{"formula": "clean Ru(0001) surface", "case": "full inhibitor layer of pyridine (bound by pyridine → pyridine*), in-plane cell area 1.57 nm², areal density of 2.5 molecules/nm²", "xc": "RPBE//r2SCAN+rVV10", "remark": "r2SCAN+rVV10 missed its lab check on layers' densities and losses", "layer-averaged reaction energy per molecule [eV]": -0.27, "reaction energy of putting back the most weakly held molecule [eV]": -0.01}
{"formula": "elementary step AlHCl₂* + * → AlHCl* + Cl* on Mo(110)", "xc": "optB88-vdW//rev-vdW-DF2", "remark": "this method puts whole depositions too far uphill", "reaction energy with each species adsorbed separately [eV]": -0.66}
{"formula": "interstitial H near the interface of HfO2/SiO2 on Si(001)", "case": "0.2 Å into the Si from interface 1, the upper (001) face of Si against SiO2, bonded to 2 Si at charge +1, bonded to 1 Si at charge -1", "xc": "HSE06 hybrid DFT", "remark": "one site in one model; shallow levels aren't counted", "stable charge state at the Si VBM [e]": 1, "stable charge state with the Fermi level at the conduction band minimum of Si [e]": -1}
{"formula": "gas-phase dissociative ionization e⁻ + SiH2(iPr) → SiH(iPr)⁺ + H + 2 e⁻", "xc": "PBE0-D3(BJ)//ωB97X-D3(BJ)", "remark": "not checked against measurements", "Eth (thermochemical, 0 K) [eV]": 10.62}
{"formula": "SiHI₃/TiSi(210) adsorption system (Si-terminated surface, crystal axes chosen so that b < c < a)", "xc": "rev-vdW-DF2", "remark": "an adsorbate has partly split; some starts fell apart, so it may be short-lived", "smallest bond length between I of the adsorbate and Ti of the surface [Å]": 2.86, "smallest bond length between Si of the adsorbate and Ti of the surface [Å]": 2.63, "shortest silicon-silicon bond from adsorbate to surface [Å]": 2.81, "max. I-Si bond length (adsorbate) [Å]": 3.01, "Si–H bond distance in the adsorbate [Å]": 1.50}
{"formula": "gas-phase reaction MoOF2 → MoF2 + O", "xc": "r2SCAN+rVV10//PBE0-D3(BJ)", "remark": "not checked against measurements", "ΔH_rxn at 298 K [kJ/mol]": 672.4}
{"formula": "amorphous indium gallium zinc oxide with an atomic ratio of In:Ga:Zn = 2:2:1", "case": "In atom (bonded to 5 O; 3.95 Å from the defect) at interstitial H (charge -1; as H on metal; nearest metals Zn at 1.8 Å, In at 1.8 Å, Ga at 2.5 Å, Ga at 3.1 Å and In at 3.2 Å)", "xc": "r2SCAN meta-GGA", "remark": "such values missed their lab check, which had only other elements; a learned potential made the glass; usually not the lowest form at this charge", "¹¹⁵In NMR quadrupolar coupling parameter C_Q [MHz]": -239, "electric field gradient asymmetry parameter": 0.74}
{"formula": "amorphous indium gallium zinc oxide with an atomic ratio of In:Ga:Zn = 3:1:2", "case": "Zn atom (bonded to 4 O; 2.98 Å from the defect) at an O vacancy holding one H (charge +1; as H on metal; the missing O was bonded to 1 In, 1 Ga and 2 Zn; nearest metals Ga at 1.7 Å, In at 2.2 Å, Zn at 2.9 Å, Zn at 3.0 Å and Zn at 3.0 Å)", "xc": "HSE06 on r2SCAN geometries", "remark": "such values missed their lab check; a learned potential made the glass; includes a lasting rearrangement of the glass", "C_Q (e²qQ/h) of ⁶⁷Zn [MHz]": -19.6}
{"formula": "clean W(110) surface", "case": "reaction LaCp3 → C15H14La* + H* (by C-H scission; LaCp3 = tris(cyclopentadienyl)lanthanum), surface cell area 1.13 nm²", "xc": "optB88-vdW//r2SCAN+rVV10", "remark": "not checked against measurements", "energy of the adsorbed products relative to the separated reactants, with surface annealing [eV]": -3.82}
{"formula": "a-Al₂O₃ with an OH site density of 7.2 sites/nm²", "case": "reaction [C2H3O2]* + HfCl4 → Cl* + [C2H3O2]HfCl3* at a full inhibitor layer of acetic acid (bound by AcOH + OH* → C2H3O2* + H2O; 5.4 per nm²), supercell area 1.11 nm², p_gas = 10 Pa", "xc": "transition-state theory on ωB97M-V//r2SCAN+rVV10", "remark": "not checked against measurements; one patch of a glass that a learned potential made; the reference layer relaxed to a lower form; the slab has a lower form; with estimated vibrations", "Arrhenius parameter Ea for the rate constant from the adsorbed state at 250 °C [eV]": 2.12, "base-10 logarithm of the unimolecular rate constant from the adsorbed state in s⁻¹ at 250 °C": -7.3, "log10(k_rev/s⁻¹) at 250 °C": 12.7, "log10 of the forward rate per site in s⁻¹ at 250 °C, ignoring the reverse reaction": -7.3}
{"formula": "H interstitial in amorphous In-Ga-Zn-O (In:Ga:Zn = 3:1:1)", "case": "realization no. 2 of the 168-atom cell, electron chemical potential at the CBM, atomic reference ½H₂", "xc": "r2SCAN meta-GGA", "remark": "a learned potential made the glass; the activation energy is too high, to judge by measurements", "E_f + Em (lowest formation energy, long-range migration barrier), q = +1 [eV]": -0.04}
{"formula": "Ir (iridium)", "sg": "#225", "case": "arsenic on the iridium sublattice at the γus configuration for (111) slip by 1/6[112̄]", "xc": "PBEsol on r2SCAN geometries", "remark": "not checked against measurements", "E_seg at the site nearest the fault plane, negative for binding [eV]": -0.428}
{"formula": "native cobalt oxide, modelled as wurtzite CoO(0001) with 5.7 bridging OH/nm²", "case": "bis(ethylcyclopentadienyl)ruthenium adsorbed on a full inhibitor layer of acetylacetone (enol) (bound by Hacac + OH* → C5H7O2* + H2O; 2.8 per nm²), surface cell area 1.40 nm²", "xc": "transition-state theory on r2SCAN+rVV10", "remark": "not checked against measurements; with estimated vibrations", "Arrhenius activation energy Ea,des for desorption of the intact molecule, T = 250 °C [eV]": 0.69, "base-10 logarithm of the Arrhenius A factor for non-dissociative desorption in s⁻¹ at 250 °C": 18.2, "common logarithm of k_des in s⁻¹ for the molecularly adsorbed species leaving intact at 150 °C": 10.0, "common logarithm of k_des in s⁻¹ for the molecularly adsorbed species leaving intact at 250 °C": 11.6, "common logarithm of k_des in s⁻¹ for the molecularly adsorbed species leaving intact at 350 °C": 12.6}
{"formula": "monoclinic hafnium oxide", "sg": "#14", "case": "iridium interstitial (Irᵢ), spin-polarized, total moment 1 μB at charge state 0 and 0 μB at charge state -1, not the lowest-energy structure but a metastable one at charge state 0", "xc": "HISS", "remark": "one charge is never the lowest (negative U); the host also self-traps holes; such barriers missed their lab check, and real ones can be far lower", "Marcus barrier for hole capture in charge state -1 [eV]": 1.95}
{"formula": "amorphous indium gallium zinc oxide with an atomic ratio of In:Ga:Zn = 5:1:6", "case": "O vacancy holding one H (charge 0; as H on metal; the missing O was bonded to 2 In and 2 Zn; nearest metals Zn at 1.9 Å, Zn at 2.1 Å, In at 2.1 Å, In at 2.3 Å and In at 3.7 Å)", "xc": "HSE06 on r2SCAN geometries", "remark": "not checked against measurements; a learned potential made the glass; this form is never the stable one in HSE06", "overall ESR hyperfine broadening from In, Ga and H nuclei (standard deviation σ) [mT]": 239.9, "rms EPR linewidth ΔB_rms (whole pattern, In, Ga and H hyperfine structure, top-contributing nucleus left out) [mT]": 128.2, "fractional spin participation ratio in a supercell of approximately 160 atoms": 0.063}
{"formula": "reaction Ta((CH3)3CN)(N(CH3)2)3* → Ta((CH3)3CN)(CH3NCH2)(N(CH3)2)2* + H* on Si-terminated TaSi2(10-12)", "xc": "RPBE//rev-vdW-DF2", "remark": "this method puts whole depositions too far uphill", "reaction energy with each species adsorbed separately [eV]": 0.03}
{"formula": "Sb-substituted 3C-SiC (F-43m, 0.926% of the Si sublattice, dopant concentration 4.5×10²⁰ cm⁻³)", "case": "periodic dopants in the neutral charge state, lattice vectors of the r2SCAN-relaxed undoped host, spin-orbit effects omitted", "xc": "r2SCAN meta-GGA", "remark": "the same calculation in HSE06 missed its lab check", "computed doping-induced change in the separation of the host-like conduction and valence band edges [eV]": -0.012}
{"formula": "InMe3 adsorbed on amorphous SiO2 with 2.1 OSiMe3 and 2.1 OH per nm²", "case": "coverage 0.69 per nm², intact", "xc": "rev-vdW-DF2//r2SCAN+rVV10", "remark": "not checked against measurements; distant slab atoms move, so it may depend on the cell's size; one small patch, and a learned potential made the glass; the surface is metastable, as it has a lower form", "adsorbate binding energy Eb (more negative = stronger binding) [eV]": -0.67}
{"formula": "ordered Ga₀.₁₂₅Al₀.₈₇₅N", "sg": "#8", "case": "gallium-site antimony (Sb_Ga), ordered alloy", "xc": "HSE06 hybrid DFT", "r_min(Sb–N), charge state q = -2 [Å]": 2.14, "off-centre displacement of the Sb atom at charge -2 [Å]": 0.41}
{"formula": "bare Ru(0001) versus methylated amorphous SiO2 (a model of SiOCH), with 2.8 Si-CH3 and 1.4 OH per nm²", "case": "initial uptake of tricarbonyl(2,3-dimethylbutadiene)ruthenium after the inhibitor acetic acid (100 Pa; a layer with a one-molecule gap in each cell wherever it stays, which leaves SiOCH with none), precursor at 10 Pa", "xc": "transition-state theory on optB88-vdW//r2SCAN+rVV10 (no better than guessing on published processes)", "remark": "r2SCAN+rVV10 missed its lab check on sticking probabilities; first steps on ideal surfaces, not a film's selectivity; one patch of a glass that a learned potential made; the slab may have a lower form; this approach missed its lab check on selectivity; uptake on Ru(0001) is rough; uptake on SiOCH may be too low", "log10 of the Ru(0001)/SiOCH uptake rate ratio at 150 °C": -15.2}
{"formula": "wurtzite AlN alloyed with In and La at 4.17% and 4.17% of the cation sites, respectively", "case": "zero stress, one Al₄₄In₂La₂N₄₈ special quasirandom structure (SQS)", "xc": "GGA-PBEsol", "open-circuit longitudinal sound velocity along the c axis [km/s]": 9.73}
{"formula": "the gas-phase ion-pair formation e⁻ + SnMe2(CF3) → SnMe2⁺ + CF3⁻ + e⁻", "xc": "r2SCAN-D4//ωB97X-D3(BJ)", "remark": "not checked against measurements", "Eth (thermochemical, 0 K) [eV]": 7.74}
{"formula": "oxygen vacancy near the interface of silicon (001) with Si₂N₂O", "case": "1.8 Å from interface 2 in a-Si₂N₂O, coordinated by 2 Si", "xc": "HISS", "remark": "one site in one model; a lower state of another sort isn't counted; the same calculation in HSE06 missed its lab check", "spacing of the (q/q−1) and (q+1/q) charge transition levels, U_eff = ε(q/q−1) − ε(q+1/q), at q = +1 [eV]": 0.63}
{"formula": "N_O in amorphous In-Ga-Zn-O (In:Ga:Zn = 1:1:2)", "case": "for EF at the conduction band minimum and ½N₂ and ½O₂ reservoirs, at the oxygen site formerly bound to gallium at 1.79 and 1.85 Å and zinc at 1.94 Å", "xc": "HISS", "remark": "a learned potential made the glass; not checked against measurements, and a related check on crystals missed; a single hole may be bound too weakly; one site in one model", "energy of formation for charge state 0 [eV]": 4.67}